DFT results

Crystal  Space group  System  Theory  Remark  Result
quartz (silica)  P3₂21, No. 154  complex formed by substitutional B on the Si site and substitutional P on the Si site, spin-1/2 center with charge +1 and roughly C1 symmetry  r2SCAN on HSE06 geometries  -  total boron spin population -0.02 electrons; total oxygen spin population 1.03 electrons; total phosphorus spin population 0.00 electrons; total silicon spin population -0.01 electrons
h-boron nitride  P6₃/mmc, No. 194  substitutional C on the N site, at the measured lattice, charge 0, spin 1/2, about D3h symmetry  DD-PBE0 on HSE06 geometries  -  total boron spin population 0.15 electrons; total carbon spin population 0.62 electrons; total nitrogen spin population 0.23 electrons
β-silicon nitride  P6₃/m, No. 176  complex formed by substitutional B on the Si site and substitutional C on the Si site, q = +1, S = 1, approx. Cs point group  hybrid DFT (HSE06)  -  total boron spin population -0.02 electrons; total carbon spin population 0.00 electrons; total nitrogen spin population 2.00 electrons; total silicon spin population 0.02 electrons
monoclinic hafnium oxide  -  B interstitial defect, spin-1/2 center with charge 0 and roughly C1 symmetry  PBEsol on HSE06 geometries  this charge is never the stable one  total boron spin population 0.37 electrons; total hafnium spin population 0.31 electrons; total oxygen spin population 0.32 electrons
diamond cubic Si  Fd-3m  B on Si's site next to Ga on Si's site, charge -1, spin 1/2, about C3v symmetry  PBEsol on HSE06 geometries  probably depends on the cell's size  total boron spin population 0.13 electrons; total gallium spin population 0.06 electrons; total silicon spin population 0.81 electrons
orthorhombic disilicon dinitride oxide  Cmc2₁, No. 36  substitutional B on the Si site, spin-1/2 center with charge 0 and roughly C1 symmetry  hybrid DFT (HSE06)  -  total boron spin population -0.01 electrons; total nitrogen spin population 0.93 electrons; total oxygen spin population 0.09 electrons; total silicon spin population 0.00 electrons
4H-SiC  P63mc  B on Si's site next to O on C's site, 4H polytype, charge 0, spin 1/2, on the hexagonal site of C and the quasi-cubic site of Si, about Cs symmetry  r2SCAN on HSE06 geometries  -  total boron spin population 0.29 electrons; total carbon spin population 0.19 electrons; total oxygen spin population 0.03 electrons; total silicon spin population 0.49 electrons
wurtzite gallium nitride  P6₃mc, No. 186  complex formed by substitutional B on the Ga site and a native N interstitial, q = +2, S = 1/2, approximate Cs symmetry  hybrid DFT (HSE06)  -  total boron spin population -0.01 electrons; total gallium spin population 0.10 electrons; total nitrogen spin population 0.91 electrons